Computed values

HSE06 gives the Ta-Cr-Co compound Ta<sub>8</sub>CrCo<sub>15</sub> (space group #166) (remark: doubtful) a maximum site-projected spin moment of 2.144 μB.

HSE06 gives the (100) facet of potassium manganese fluoride KMnF<sub>3</sub> (space group #11) (8.8 Å thick film) (remark: not the ground state) a maximum site-projected spin moment of 4.446 μB.

r²SCAN gives Ca<sub>2</sub>MnSbO<sub>6</sub> (space group #12) (remark: not the ground state) a maximum site-projected spin moment of 3.435 μB.

PBEsol+U gives the (0001) facet of americium chloride AmCl<sub>3</sub> (space group #176) (8.2 Å thick film) a maximum site-projected spin moment of 6.138 μB.

HSE06 gives Ge-site Sn (9-fold site) in tungsten cobalt germanide WCoGe (space group #157) (1/9 substitution) a maximum site-projected spin moment of 1.697 μB.

HSE06 predicts that the (110) surface of Rb2RhCo2S4 (space group Fmmm) (9.8 Å film) has a maximum site-projected spin moment of 1.915 μB.

r²SCAN predicts that the (001) facet of neptunium selenide Np<sub>2</sub>Se<sub>5</sub> (space group #137) (5.2 Å thick film) (remark: doubtful: the k-mesh, or the interpolation on it, may be too coarse) has a maximum site-projected spin moment of 3.719 μB.

r²SCAN predicts that S-site As (next to 5 Gd) in gadolinium sulfide GdS<sub>2</sub> (space group #14) (1/16 substitution) has a maximum site-projected spin moment of 6.807 μB.